First-principles data

- Ba₂CaTi₃O₉ (barium calcium titanium oxide) [No. 164], on the lattice of Ba2SrTi3O9: r²SCAN (remark: doubtful) harmonic average of the effective mass of holes over crystal directions 1.194 m₀
- Sc₅GaN₆ (scandium gallium nitride) [No. 12]: GGA-PBE harmonic average of the effective mass of holes over crystal directions 0.469 m₀
- Li₂TaNbO₆ (lithium tantalum niobium oxide) [No. 5]: GGA-PBEsol harmonic average of the effective mass of holes over crystal directions 1.553 m₀
- SrMg2P2 [P-3m1]: PBEsol+D3(BJ) harmonic average of the effective mass of holes over crystal directions 0.333 m₀
- stannic sulfide, 2D sheet: WC harmonic average of the effective mass of holes over crystal directions 0.447 m₀
- Pb2SnTiS6 [Amm2]: GGA-PBEsol (remark: doubtful) harmonic average of the effective mass of holes over crystal directions 1.441 m₀
- Hf₂GeSiO₈ [No. 35]: GGA-PBEsol harmonic average of the effective mass of holes over crystal directions 2.031 m₀
- In₂AlP₂As [No. 156], -1.5% biaxial strain in the (0001) plane: DFT-LDA harmonic average of the effective mass of holes over crystal directions 0.148 m₀
- Sr₂ZrTiO₆ (strontium zirconium titanium oxide) [No. 123], at 10 GPa: DFT-LDA harmonic average of the effective mass of holes over crystal directions 1.189 m₀
- α-quartz silicon(IV) oxide [No. 154], +3.6% biaxial strain in the (0001) plane: GGA-PBEsol (remark: doubtful) harmonic average of the effective mass of holes over crystal directions 2.932 m₀
- MgLaScO4 [I4mm], on the lattice of MgLaLuO4: r²SCAN (remark: doubtful) harmonic average of the effective mass of holes over crystal directions 1.855 m₀
- titanium orthosilicate [No. 216]: r²SCAN (remark: doubtful) harmonic average of the effective mass of holes over crystal directions 1.657 m₀
- SrGe₂O₅ [No. 2]: GGA-PBEsol (remark: doubtful) harmonic average of the effective mass of holes over crystal directions 2.691 m₀
- Rb₂NaAlF₆ (rubidium sodium aluminum fluoride) [No. 225], on the lattice of K2NaAlF6: GGA-PBE (remark: doubtful) harmonic average of the effective mass of holes over crystal directions 4.277 m₀
- Ga₆P₅As [No. 115]: GGA-PBEsol harmonic average of the effective mass of holes over crystal directions 0.189 m₀
- NaLi₃H₄ (sodium lithium hydride) [No. 47]: GGA-PBEsol harmonic average of the effective mass of holes over crystal directions 0.614 m₀, shear modulus (VRH average) 34.93 GPa, isotropic Young's modulus in the Voigt–Reuss–Hill (VRH) scheme 77.83 GPa, Voigt-Reuss-Hill Poisson ratio ν_VRH 0.114, longitudinal sound velocity v_l (polycrystalline) 8.763 km/s
- CsKHCl [No. 99], -1.2% uniaxial strain along [001]: GGA-PBEsol harmonic average of the effective mass of holes over crystal directions 1.044 m₀, energy relative to the unstrained structure 0.337 meV per atom, uniaxial normal stress (compression negative) -0.231 GPa
- RbGeBr₂I [No. 123]: PBE+D3(BJ) (remark: doubtful: the gap is so narrow that the bands may be inverted) harmonic average of the effective mass of holes over crystal directions 0.036 m₀
- SnWO5 [Pmc21], +1.6% biaxial strain in the (100) plane, other dimensions held: GGA-PBE (remark: doubtful) harmonic average of the effective mass of holes over crystal directions 3.972 m₀
- barium zirconium oxide [No. 140]: GGA-PBEsol (remark: doubtful) harmonic average of the effective mass of holes over crystal directions 1.218 m₀
- h-BN [P63/mmc], at 1.5 GPa: r²SCAN+rVV10 (remark: doubtful) harmonic average of the effective mass of holes over crystal directions 0.951 m₀
- chalcopyrite silver indium disulfide [No. 122], +2% biaxial strain in the (110) plane: GGA-PBEsol (remark: doubtful: the gap is so narrow that the bands may be inverted) harmonic average of the effective mass of holes over crystal directions 0.155 m₀
- germanium(II) selenide, 2D sheet: rev-vdW-DF2 harmonic average of the effective mass of holes over crystal directions 0.200 m₀
- W₃MoS₄Se₄ [No. 156], -3% biaxial strain in the (0001) plane, other dimensions held: GLLB-SC (remark: doubtful) harmonic average of the effective mass of holes over crystal directions 0.782 m₀